DFT results

Compound & Symmetry & Functional & Result \\
\hline
SrI2 & C2/m & HSE06 hybrid DFT & computed direct band gap 5.10 eV \\
NaSrBr$_3$ & R$\bar{3}$ & HSE06 hybrid DFT & computed direct band gap 5.68 eV \\
YBi$_2$O$_4$Cl & P4/mmm & HSE06 hybrid DFT & computed direct band gap 2.87 eV; mass per unit volume 7.54 g/cc; energy above the convex hull of competing phases -76 meV atom⁻¹ \\
VTcCl$_5$F & P1 & r²SCAN+U & computed direct band gap 0.77 eV \\
BeCo$_2$OF$_4$ & I4$_1$/amd & r²SCAN+U & computed direct band gap 2.77 eV \\
CsCuTiSe3 & Cmc21 & r2SCAN meta-GGA & computed direct band gap 0.70 eV \\
BiCoO$_3$ & Pnma & r²SCAN+U & computed direct band gap 1.12 eV \\
Au$_3$P$_3$H$_4$ & C2/c & HSE06 hybrid DFT & computed direct band gap 3.29 eV \\
ordered Rb$_{0.5}$Li$_{0.5}$Si & Fd$\bar{3}$m & HSE06 hybrid DFT & computed direct band gap 1.49 eV \\
LiCrPO4 & Pnma & HSE06 hybrid DFT & computed direct band gap 3.77 eV; mass per unit volume 3.42 g/cc \\
LiLuO2 & I41/amd & HSE06 hybrid DFT & computed direct band gap 6.04 eV \\
ordered HfBr$_{0.5}$Cl$_{2.5}$ & Amm2 & HSE06 hybrid DFT & computed direct band gap 0.85 eV \\